Calculations on the reaction HCOOH* → CHOH* + O* on Ru(10-15) precovered with 1.2 DMPD per nm² (1.69 nm² cell, dmpd: 2,4-dimethylpentadienyl) with harmonic transition-state theory on RPBE//rev-vdW-DF2 (remark: any barrier to entering the layer is left out) yield a log10 of the reaction probability per collision from the gas (300 °C, if the layer doesn't block it) of -7.4.
Calculations on the surface reaction CH3OH_ads → CH3O_ads + H_ads on Mo(110) with 12.5 × 10¹⁴ cm⁻² of preadsorbed CO (surface cell area 1.12 nm²) with harmonic transition-state theory on r2SCAN+rVV10//rev-vdW-DF2 (remark: the same calculation in rev-vdW-DF2 missed its lab check on clean surfaces' barriers; any barrier to entering the layer is left out) yield a log10 of the reaction probability per collision from the gas (300 °C, if the layer doesn't block it) of -0.8.
With harmonic transition-state theory on optB88-vdW//rev-vdW-DF2, we obtain for HCOOH* decomposition to HCOO* + H* over Ir(211) in the presence of coadsorbed ethylcyclopentadienyl (EtCp) at 1.6 nm⁻² (surface cell area 1.82 nm²) (remark: the same calculation in rev-vdW-DF2 missed its lab check on clean surfaces' barriers; any barrier to entering the layer is left out) a log10 of the reaction probability per collision from the gas (300 °C, if the layer doesn't block it) of 0.0.
With harmonic transition-state theory on rev-vdW-DF2, we obtain for the CH3CH(CH3)OH* → CH3CH(CH2)OH* + H* step on rhodium(111) carrying 2.5 preadsorbed N,N'-dimethylacetamidinate (Me-amd) ligands per nm² (1.57 nm² cell, Me-amd: N,N'-dimethylacetamidinate) (remark: this method missed its lab check on clean surfaces' barriers; any barrier to entering the layer is left out; may be too fast, as any rise to the separated fragments isn't counted) a log10 of the reaction probability per collision from the gas (300 °C, if the layer doesn't block it) of -3.1.